Within r2SCAN, tetragonal intermetallic Ir<sub>2</sub>MnGa (P4/mmm) is found to have a net spin moment of 0.00 μB/atom.

Within r2SCAN, orthorhombic Mn<sub>2</sub>Ni<sub>2</sub>GeSi (Pmc2<sub>1</sub>) is found to have a net spin moment of 1.05 μB/atom.

monoclinic silver nickel platinum oxide Ag<sub>3</sub>Ni<sub>2</sub>PtO<sub>6</sub> (C2/m) was studied in r2SCAN+U, where its net spin moment equals 0.25 μB/atom.

hexagonal intermetallic Y<sub>2</sub>Co<sub>3</sub>Al (P6<sub>3</sub>/mmc) was studied in r2SCAN, where its net spin moment equals 0.66 μB/atom.

tetragonal sodium europium tungsten oxide NaEuW<sub>2</sub>O<sub>8</sub> (I-4) was studied in r2SCAN, where its net spin moment equals 0.50 μB/atom.

Within r2SCAN, orthorhombic manganese cobalt boride MnCoB (Pnma) is found to have a net spin moment of 1.51 μB/atom.

tetragonal cupric oxide (CuO) (I4/m) was studied in r2SCAN, where its net spin moment equals 0.00 μB/atom.

Within r2SCAN, MgRhTeO6 (P-31c) is found to have a net spin moment of 0.11 μB/atom.